Simulation summary

r2SCAN predicts that GaSm (space group Cmcm, No. 63) has an average Sm Bader charge of 1.36 e and an average Ga Bader charge of -1.36 e.